DFT-r2SCAN predicts that an In atom (bonded to 5 O; 2.67 Å from the defect) at interstitial H (charge +1; as a hydroxyl; nearest metals Ga at 2.4 Å, In at 2.7 Å, Ga at 2.8 Å, In at 2.9 Å and In at 3.1 Å) in amorphous indium gallium oxide with an atomic In:Ga ratio of 1:1 (remark: such values missed their lab check, which had only other elements; a learned potential made the glass; includes a lasting rearrangement of the glass) has a ¹¹⁵In quadrupole coupling C_Q (eQV_zz/h) of 219 MHz and an EFG asymmetry parameter η of 0.61.
DFT (LDA) gives rutile TiO2 with 1 Pb for Ti and 1 O vacancy in 8 formula units (lowest arrangement found, stress-free, space group Cm, the ideal rutile cell's axes a ≤ b, single domain at 0 K and fixed strain) (remark: the same calculation in r2SCAN+rVV10 missed its lab check; the rutile cell is partly reconstructed; the cell is polar, so this may be a frozen ferroelectric's response; undoped rutile TiO2 comes out much too soft) a smallest principal component of the static permittivity tensor of 48.5, a second-largest eigenvalue of the total (electronic + ionic) dielectric tensor of 51.8 and a highest principal value of the static permittivity tensor of 63.7.
RPBE//rev-vdW-DF2 predicts that the reaction Ru(PhEt)(chd)* → Ru(cyclo[CH2CHCHCHCHCH])(PhEt)* + H* on Ru(0001) (PhEt: ethylbenzene, chd: 1,3-cyclohexadiene) (remark: this method puts whole depositions too far uphill) has an energy change of the surface reaction, each species adsorbed on its own of -0.87 eV.
RPBE gives B_i diffusion in cobalt (Co) (space group No. 194) (FM state, at the energy maximum along the 3D migration path, B 3-fold coordinated to Co) a partial charge on boron from Bader analysis of 0.03 e, a Bader atomic volume of boron of 6.6 Å³, a local magnetic moment on B of 0.11 μ_B and a defect-induced change in the total magnetic moment of -2.1 μ_B.